Computed values

Formula	Space group	Functional	CsRbCd₂Sb₂–CsRbCd₂As₂ mixing energy (P4mm endmembers as reference) [meV atom⁻¹]
orthorhombic CsRbCd₂SbAs	Imm2, orthorhombic	HSE06 hybrid DFT	8.461